First-principles data

aqueous [Ru(HO2)3(H2O)3]⁺, octahedral, singlet, ligand bound by 3 O, protonated at O ×3; ligand, in any protonation state: peroxide
functional: B3LYP-D4/C-PCM with 12 explicit outer waters
mean bond length from Ru to the ligand's O: 1.871 Å
mean bond length from Ru to water: 2.147 Å
number of hydrogen bonds donated to the outer waters: 8
number of hydrogen bonds accepted from the outer waters: 3